First-principles data

transition-state theory on r2SCAN+rVV10 gives the reaction AlH3(NMe3) → AlH3* + NMe3* (AlH3(NMe3) = trihydrido(trimethylamine)aluminium) at a full inhibitor layer of aniline (bound by aniline → C6H6N* + ½ H2; 5.4 per nm²) on bare Cu(111) (1.48 nm² cell, gas at 10 Pa) (remark: not checked against measurements; a surface atom is drawn up, over an unknown barrier; an inhibitor lifts off the surface, over an unknown barrier; from a constrained structure, not a true saddle; includes a rearrangement of the surface; other bonds change too; with estimated vibrations) an activation energy for reaction out of the adsorbed state from the Arrhenius equation at 250 °C of 2.57 eV, a log10(ν / s⁻¹) of the reaction out of the adsorbed state at 250 °C of 12.3, a base-10 logarithm of the unimolecular rate constant from the adsorbed state in s⁻¹ at 250 °C of -12.5 and a lg of the reactive collision probability at the surface at 250 °C of -27.1.

transition-state theory on HSE06-D3(BJ)//r2SCAN+rVV10 predicts that the reaction O-[C2H6ClSi]* + Hf(NMe2)4 → O-Hf(NMe2)3* + [C2H6ClSi]NMe2 (Hf(NMe2)4 = tetrakis(dimethylamido)hafnium) at a full inhibitor layer of dichlorodimethylsilane (bound by SiMe2Cl2 + H* → SiC2H6Cl* + HCl; 3.3 per nm²) on amorphous HfO2 with 6.7 OH per nm² (1.19 nm² cell, gas at 10 Pa) (remark: not checked against measurements; a higher saddle may lie on the way; an unconfirmed saddle; one patch of a glass that a learned potential made; with estimated vibrations) has an activation energy for reaction out of the adsorbed state from the Arrhenius equation at 250 °C of 1.65 eV, a base-10 logarithm of the unimolecular rate constant from the adsorbed state in s⁻¹ at 250 °C of -5.2 and a lg of the reactive collision probability at the surface at 250 °C of -17.9.

transition-state theory on r2SCAN+rVV10 gives the reaction O-H* + Ru(EtCp)2 → O-Ru(EtCp)* + EtCpH (Ru(EtCp)2 = bis(ethylcyclopentadienyl)ruthenium) at a full inhibitor layer of 3-hexyne (bound by hexyne + H* → C6H11*; 3.1 per nm²) on O-covered TiN(111) (1 ML O in the sites the next N layer would occupy), 1/3 of the O carrying H (surface cell area 1.62 nm², p = 10 Pa) (remark: not checked against measurements; from a constrained structure, not a true saddle; with estimated vibrations) an activation energy for reaction out of the adsorbed state from the Arrhenius equation at 250 °C of 5.16 eV, a log10(ν / s⁻¹) of the reaction out of the adsorbed state at 250 °C of 13.5, a base-10 logarithm of the unimolecular rate constant from the adsorbed state in s⁻¹ at 250 °C of -36.2 and a lg of the reactive collision probability at the surface at 250 °C of -49.3.

transition-state theory on r2SCAN+rVV10 predicts that the reaction [C4H7O]* + MoF6 → F* + [C4H7O]MoF5* at a full inhibitor layer of butanal (bound by butanal → C4H7O* + ½ H2; 4.0 per nm²) on bare tungsten(110) (surface cell area 1.48 nm², p = 10 Pa) (remark: not checked against measurements; from a constrained structure, not a true saddle; the adsorbed precursor is ionized, so this holds only at about one per cell; the top may be a constrained point on the way into the layer; with estimated vibrations) has an activation energy for reaction out of the adsorbed state from the Arrhenius equation at 400 °C of 0.37 eV, a log10(ν / s⁻¹) of the reaction out of the adsorbed state at 400 °C of 12.0, a base-10 logarithm of the unimolecular rate constant from the adsorbed state in s⁻¹ at 400 °C of 9.2 and a lg(rf / s⁻¹) per site, reverse reaction excluded, T = 400 °C of 4.1.